crystal & space group & case & theory & remark & ⁹¹Zr Fermi contact term A$_{iso}$ [MHz] \\
\hline
monoclinic ZrO2 & P21/c & Hf on Zr's site next to La on Zr's site, charge 0, spin 1/2, about C1 symmetry, nucleus: Zr with 7 O at 2.04 to 2.25 Å, 3.19 Å from the atom with the most spin & PBEsol on HSE06 geometries & a lower, rearranged state exists; the isotropic part is numerically unsure by about 3 MHz; the isotropic part lacks core polarization & 4.25 \\
ordered Hf$_{0.5}$Zr$_{0.5}$O$_{2}$ & Pc & gallium-vacancy pair (GaHf–VO), polar orthorhombic phase, Hf and Zr in alternate (001) planes, charge 0, spin 1/2, on the O site with 2 Hf and 1 Zr at a mean 2.11 Å, about C1 symmetry, nucleus: Zr with 6 O at 2.01 to 2.19 Å, 3.98 Å from the atom with the most spin & hybrid DFT (HSE06) & this charge is never the stable one; the isotropic part is numerically unsure by about 3 MHz; the isotropic part lacks core polarization & -17.0 \\